Simulation summary

Within DFT-r2SCAN, La₂NbO₈Ta in C2, no. 5 is found to have a V/N of 13.8 Å³/atom.
The (11-20) surface of CsLaNF in R3m (7.7 Å film) was studied in RPBE, where its surface energy equals 0.46 J/m^2.
Within PBE0, F substituting for O in ScSbO4 in I-4 (6.25% F) (remark: doubtful) is found to have a calculated width of the largest electronic gap close to EF of 2.801 eV.
Within DFT-PBE, AuPd in R3̄m, no. 166 is found to have a mean carrier speed at the Fermi energy of 4.966 10⁵ m/s.
B2 CoGa in Pm3̄m, no. 221 was studied in DFT-PBE, where its N(E) within ~0.4 eV of EF equals 0.596 states/eV per atom.
Cd₂Se₄TeZn₃ in Imm2, no. 44 was studied in PET-MAD-S 1.6 (machine-learned potential), where its lowest q = 0 optical phonon frequency ν_opt (minus sign if imaginary) equals 33.38 cm-1.
Within r2SCAN+D3(BJ), an ultrathin sheet of 3R-S₂W in R3m, no. 160 (5-layer-thick film) (remark: doubtful) is found to have an electron affinity χ of 3.96 eV.
Nb₃O₄S₄Ta₃ in Pm, no. 6 was studied in rSCAN (remark: doubtful: it includes the strain energy of another functional's geometry), where its enthalpy of mixing ΔH_mix from the Pm end members Nb₃S₂O₂ and Ta₃S₂O₂ equals 4.895 meV per atom.
a (112̄0)-oriented Al₂Fe₄NbTa surface in R3̄m, no. 166 (d_slab = 6.3 Å) was studied in DFT-PBE (remark: doubtful), where its E_vac − EF equals 4.59 eV.
Within r2SCAN+D3(BJ), an ultrathin sheet of Janus SSeSn in P3m1, no. 156 (4-layer-thick film) (remark: doubtful) is found to have a VBM depth below vacuum of 5.79 eV.
Within DFT-PBE, Al₃Ir in P6₃/mmc, no. 194 is found to have a lattice parameter along the a axis of 4.298 Å, a lattice constant c of 7.798 Å, a ρ_calc of 7.271 g/cc, an average nearest-neighbour interatomic distance of 2.524 Å and a smallest interatomic separation of 2.482 Å. Experimentally, Al3Ir (P63/mmc) has c = 7.756 Å (Na3As type).
Within PET-OMat-S (machine-learned potential), Al₃GaHf₈Zr₄ in Fmm2, no. 42 is found to have a V/N of 21.0 Å³/atom.
Al₂AsP in Pmn2₁, no. 31 was studied in DFT-PBEsol, where its V/N equals 21.7 Å³/atom.
a (0 0 1)-oriented B31 NiSi surface (d_slab = 11.0 Å) was studied in DFT-PBE, where its N(E) within ~0.2 eV of EF equals 0.378 states/eV per atom.
A neutral Se antisite on the Te site (Se_Te) in Mg₂SeTe in Pmn2₁, no. 31 (32 atoms per supercell) was studied in DFT-r2SCAN, where its mean outward relaxation of the nearest neighbours around the defect equals -0.169 Å and its displacement d_max of the most displaced host atom equals 0.185 Å.
Al₂Ba₃Si₂ in Immm, no. 71 was studied in vdW-DF-cx (remark: doubtful: it includes the strain energy of another functional's geometry), where its E_f equals -0.50 eV per atom.